Computed values

Formula & Space group & System & lab value & Method & Remark & Result \\
\hline
molybdenum rhenium selenide (MoReSe4) & - & two-dimensional crystal, uniaxial strain of +1.6% in the sheet plane, transverse to the shortest primitive vector & - & r²SCAN & - & electronic DOS in a window of about ±0.2 eV centered on the Fermi energy 0.470 states/eV per atom \\
rock-salt ScS & Fm-3m & - & - & DFT-LDA & - & electronic DOS in a window of about ±0.2 eV centered on the Fermi energy 0.479 states/eV per atom; Fermi-surface average of vF 7.830 10⁵ m/s; GH 66.22 GPa; Young's modulus (Voigt–Reuss–Hill average) 168.6 GPa; C11 304.6 GPa; C12 33.42 GPa \\
B2 PtAl & Pm-3m & - & - & GGA-PBEsol & - & electronic DOS in a window of about ±0.2 eV centered on the Fermi energy 0.335 states/eV per atom; Fermi-surface average of vF 9.369 10⁵ m/s \\
Ta2WSi6 & C222 & - & - & r²SCAN & - & electronic DOS in a window of about ±0.2 eV centered on the Fermi energy 0.251 states/eV per atom \\
Ga2NSb & P-4m2, No. 115 & - & - & r²SCAN & - & electronic DOS in a window of about ±0.2 eV centered on the Fermi energy 0.411 states/eV per atom; Fermi-surface average of vF 6.893 10⁵ m/s \\
Sn2Cd2SeTe3 & Pm & on the lattice of Sn2Ge2SeTe3 & - & DFT-LDA & - & electronic DOS in a window of about ±0.2 eV centered on the Fermi energy 0.231 states/eV per atom \\
titanium aluminum oxide (TiAl3O6) & R3, No. 146 & +2.25% biaxial strain parallel to (0001), zero out-of-plane strain & - & DFT-LDA & - & electronic DOS in a window of about ±0.2 eV centered on the Fermi energy 0.566 states/eV per atom; spin polarisation in the vicinity of the Fermi level 100 %; largest atomic spin magnetic moment 1.009 μB \\
hafnium niobium nitride (Hf2NbN3) & P-3m1, No. 164 & - & - & GGA-PBE & - & electronic DOS in a window of about ±0.2 eV centered on the Fermi energy 0.339 states/eV per atom \\
molybdenum rhenium sulfide (MoReS4) & - & two-dimensional crystal & - & DFT-LDA & - & electronic DOS in a window of about ±0.2 eV centered on the Fermi energy 0.498 states/eV per atom \\
hcp Er & - & - & ordered moment 9 μB (hcp, for Er, neutron diffraction) & WC & - & electronic DOS in a window of about ±0.2 eV centered on the Fermi energy 15.88 states/eV per atom; Fermi-surface average of vF 0.275 10⁵ m/s; spin polarisation in the vicinity of the Fermi level -94.05 %; largest atomic spin magnetic moment 2.338 μB \\
Hf2NbO6 & P-3m1 & - & - & PW91 & - & electronic DOS in a window of about ±0.2 eV centered on the Fermi energy 0.684 states/eV per atom \\
MgAu4Sn & F-43m & - & - & rSCAN & - & electronic DOS in a window of about ±0.2 eV centered on the Fermi energy 0.287 states/eV per atom \\
dhcp Al & - & - & Al (Fm-3m): shear modulus 26.1 GPa (293 K); Al (fcc, Fm-3m): Young's modulus 70 GPa & GGA-PBEsol & - & electronic DOS in a window of about ±0.2 eV centered on the Fermi energy 0.404 states/eV per atom; Fermi-surface average of vF 13.04 10⁵ m/s; GH 30.76 GPa; Young's modulus (Voigt–Reuss–Hill average) 82.00 GPa; C11 127.8 GPa; C12 60.01 GPa \\
Cu4As2S & P4/mmm & - & - & GGA-PBE & - & electronic DOS in a window of about ±0.2 eV centered on the Fermi energy 0.533 states/eV per atom \\
Ni2Cu5 intermetallic & C2/m, No. 12 & - & - & r²SCAN & - & electronic DOS in a window of about ±0.2 eV centered on the Fermi energy 0.487 states/eV per atom \\
ordered In0.5Ga0.5Sb0.5As0.5 & R3m, No. 160 & - & - & SCAN & - & electronic DOS in a window of about ±0.2 eV centered on the Fermi energy 0.107 states/eV per atom \\
potassium silver tungsten chloride (KAgWCl6) & F-43m, No. 216 & - & - & r²SCAN & - & electronic DOS in a window of about ±0.2 eV centered on the Fermi energy 0.858 states/eV per atom \\
B2 FeRh & - & - & ordered moment 3.2 μB (CsCl type, for Fe, ferromagnetic phase, above transition, neutron diffraction) & optB88-vdW & - & electronic DOS in a window of about ±0.2 eV centered on the Fermi energy 1.112 states/eV per atom; Fermi-surface average of vF 2.953 10⁵ m/s; spin polarisation in the vicinity of the Fermi level -78.56 %; largest atomic spin magnetic moment 3.104 μB; orientationally averaged unscreened plasma frequency 5.919 eV; direction-averaged resistivity scaling figure of merit (ρ0λ) 6.664 10⁻¹⁶ Ω m² \\
nickel zinc germanide (Ni2ZnGe) & Fm-3m, No. 225 & P = 3 GPa & - & PBE+SOC & - & electronic DOS in a window of about ±0.2 eV centered on the Fermi energy 0.458 states/eV per atom; Fermi-surface average of vF 6.569 10⁵ m/s \\
rhombohedral Bi & R-3m & - & - & WC & doubtful & electronic DOS in a window of about ±0.2 eV centered on the Fermi energy 0.064 states/eV per atom \\
C15 YAl2 & - & at the lattice parameters of CaAl2 & - & GGA-PBE & - & electronic DOS in a window of about ±0.2 eV centered on the Fermi energy 0.588 states/eV per atom \\
strontium titanium niobium oxide (Sr2TiNbO6) & P4/mmm, No. 123 & - & - & r²SCAN & - & electronic DOS in a window of about ±0.2 eV centered on the Fermi energy 0.197 states/eV per atom \\
iron bismuth iodide (FeBiI) & Pmn21, No. 31 & -0.75% axial strain in the [001] direction & - & GGA-PBEsol & - & electronic DOS in a window of about ±0.2 eV centered on the Fermi energy 0.757 states/eV per atom; spin polarisation in the vicinity of the Fermi level -48.75 %; largest atomic spin magnetic moment 1.823 μB \\
AgNiAl2 & Pmm2 & at 16 GPa & - & GGA-PBEsol & - & electronic DOS in a window of about ±0.2 eV centered on the Fermi energy 0.364 states/eV per atom; Fermi-surface average of vF 6.696 10⁵ m/s \\
TaMnPtAl intermetallic & F-43m, No. 216 & - & - & GGA-PBE & - & electronic DOS in a window of about ±0.2 eV centered on the Fermi energy 0.731 states/eV per atom; Fermi-surface average of vF 2.547 10⁵ m/s; spin polarisation in the vicinity of the Fermi level 43.58 %; largest atomic spin magnetic moment 0.679 μB \\
strontium ruthenium oxide (SrRuO3) & I4/mcm, No. 140 & +2.4% biaxial strain parallel to (001), zero out-of-plane strain & unstrained SrRuO3 (perovskite, Pnma): ordered moment 1.4 μB (for Ru, neutron diffraction) & vdW-DF-cx & - & electronic DOS in a window of about ±0.2 eV centered on the Fermi energy 0.618 states/eV per atom; spin polarisation in the vicinity of the Fermi level -20.96 %; largest atomic spin magnetic moment 1.095 μB \\
ruthenium cobalt silicide (RuCoSi2) & P4/mmm, No. 123 & biaxial ε∥ = +3%, (001) plane & - & GGA-PBEsol & - & electronic DOS in a window of about ±0.2 eV centered on the Fermi energy 0.480 states/eV per atom; ⟨σ∥⟩ (tension positive) 13.48 GPa \\
Ce2GaSb4As & I4mm, No. 107 & biaxial ε∥ = -1.2%, (001) plane & - & DFT-LDA & - & electronic DOS in a window of about ±0.2 eV centered on the Fermi energy 1.138 states/eV per atom \\
RuCoNiSi6 & Imm2 & at 4 GPa & - & GGA-PBEsol & - & electronic DOS in a window of about ±0.2 eV centered on the Fermi energy 0.328 states/eV per atom \\
ordered Ga0.75Al0.25As0.25Sb0.75 & P3m1, No. 156 & biaxial ε∥ = +1%, (10-10) plane & - & GGA-PBEsol & - & electronic DOS in a window of about ±0.2 eV centered on the Fermi energy 0.035 states/eV per atom \\
Zr5C2N3 & R-3m, No. 166 & - & - & vdW-DF-C09 & - & electronic DOS in a window of about ±0.2 eV centered on the Fermi energy 0.250 states/eV per atom \\
hcp Cu & - & - & - & DFT-LDA & - & electronic DOS in a window of about ±0.2 eV centered on the Fermi energy 0.316 states/eV per atom \\